{"formula": "mullite-type Bi2Al4O9", "case": "temperature: 300, bands: hse06, carriers: holes, doping: 19", "xc": "derived from HSE06 and from r²SCAN's bands fitted to HSE06's (with spin-orbit coupling)", "calculated band gap with spin-orbit coupling [eV]": 3.90}